Computed values

## Cl-terminated α-cristobalite SiO2(101) (4.9 Cl nm⁻²), etch step (*O)3SiCl + HCl(g) + H2O(g) → (*O)2SiCl2 + *OH + H2O(g) (HCl breaking the Si-O back bond, with H2O as the proton's relay), in-plane cell area of 1.63 nm²
HSE06-D3(BJ)//r2SCAN+rVV10 results
vacuum-referenced energy of the slab's lowest unoccupied state after reaction and desorption of any volatile product: -1.44 eV

## Al3Ti (I4/mmm, tetragonal), titanium atoms randomly occupying aluminum lattice sites, D0_22, concentration 3.1/100 of all sites, i.e. 4% of the Al sublattice, initialized ferromagnetically
PBEsol results
remark: relaxed without spin
approximate relative contribution of titanium to the PDOS at EF: 91 %
approximate relative contribution of aluminum to the PDOS at EF: 9 %

## rutile SnO2, point defect Tc_Sn, net spin moment: 2 μB for charge +1, 3 μB for charge 0
HISS results
remark: such barriers missed their lab check, and real ones can be far lower
classical barrier for electron capture at charge state +1 (configuration-coordinate diagram): 0.42 eV
Marcus barrier for electron capture in charge state +1: 0.48 eV
Marcus barrier for hole capture in charge state 0: 0.14 eV

## H diffusion toward the bulk at the Rh(100) surface, 15.5 at./nm² of adsorbed H (9 per simulation cell), weakest-bound atom migrating from the shallower (≤ 2.15 Å) to the deeper (2.15–4.3 Å) subsurface region, most stable site in each, others as surface spectators
BEEF-vdW on rescaled rev-vdW-DF2 geometries results
remark: not checked against measurements
zero-point-exclusive overall barrier height: 0.35 eV

## Zn at the Ir(111)/TiN(111) coincidence interface with Ti-terminated TiN, substituting on the most open Ir site, one solute atom per 1.02 nm², matched at 16:13 surface cells, rotated by 13.9°, TiN strained by 0.8% and 0.8%
r2SCAN results
remark: not checked against measurements; an idealized interface, with no sites tried inside the TiN
energy of the segregated solute minus that of the solute on a substitutional site in bulk Ir: 0.32 eV

## the reaction MoO2Cl2(g) + 4 NH3(g) → MoN(s) + 3 H2(g) + 3/2 N2(g) + 2 HCl(g) + 2 H2O(g)
r2SCAN+rVV10//rev-vdW-DF2 results
remark: this method missed its lab check, putting depositions too far uphill
reaction energy (electronic): 3.12 eV
reaction Gibbs energy at 200 °C with all gaseous species at partial pressures of 1 bar: 0.37 eV
reaction Gibbs energy at 300 °C with all gaseous species at partial pressures of 1 bar: -0.03 eV
reaction Gibbs energy at 400 °C with all gaseous species at partial pressures of 1 bar: -0.44 eV

## Ga2O3 (amorphous), reaction Ga-O + H2S → Ga-SH + H-O of one molecule with one Ga-O bond, at one 1.79 Å bond picked for a low transition state and for a low product, with the attacked Ga bonded to 4 O, and the leaving O to 2 Ga at an angle of 103° to the bond, before the molecule comes
r2SCAN+rVV10 results
remark: a learned potential made the glass
Bader charge on the attacked Ga atom: 1.90 e
q_Bader(leaving O): -1.23 e

## supported In_3 cluster on θ-TaN(0001) terminated by a complete NH layer at the next N positions, most stable flat-lying geometry
PBEsol results
remark: an idealized termination
r_min(In-In) within the cluster: 3.10 angstrom
shortest bond length to surface H: 2.37 angstrom
Bader charge transfer from the cluster to the support (positive when the cluster loses electrons): 1.49 e
ms of the cluster (Hirshfeld, net): 0.0 μ_B
cluster–support adhesion energy, E_adh (gas-phase cluster fixed in the adsorbed geometry as reference, positive for binding): 2.50 eV

## substrate-free HfO2 film with a thickness of 6 cation layers, cut parallel to the (100) plane of the polar Pca21 crystal, clean 1×2 slab, polar direction c, 1 V_O and 2 substitutional In on Hf sites per 51 Å² cell, dopants in cation layer 1 (surface)
one-shot HSE06 on r2SCAN+rVV10 orbitals and geometries results
remark: the same calculation in r2SCAN+rVV10 missed its lab check; the doped film is only metastable; the doped film is only metastable with the dopants in the middle; includes a rearrangement of a face with the dopants in the middle
In dopant segregation energy referenced to the mid-film position, negative for favorable segregation: -0.677 eV per In

## HCOOH/GaN(10-10) adsorption system with a bare substrate, adsorbed without dissociation, 1.01/nm²
HSE06-D3//r2SCAN+rVV10 results
remark: not checked against measurements; at best metastable, as a reacted form is lower in r2SCAN+rVV10
ΔE_ads (negative means binding): -1.87 eV

## α-In2Se3-type Ga2SeTe2 monolayer ordered Se-Ga-Te-Ga-Te upward, E(AbCaB) − E(polar, fourfold metal below), AbCaB with sixfold metals and centred middle anion on its own relaxed lattice
r2SCAN results
remark: not checked against measurements; rough, as the gap is nearly or fully closed; the gap closes away from the polar form, so it's sensitive to the k-mesh; the polar form is unstable
energy relative to the polar phase: 292.95 meV per 5-atom cell

## the reaction HCOOH* → COOH* + H* on Ir(111) precovered with 2.5 Me-amd per nm², 1.61 nm² cell, Me-amd: N,N'-dimethylacetamidinate
r2SCAN+rVV10//rev-vdW-DF2 results
remark: the same calculation in rev-vdW-DF2 missed its lab check on clean surfaces' barriers; it binds differently on the clean surface; the clean surface's cell may differ in width
ΔETS relative to the clean surface (gas-phase reference for both): -0.02 eV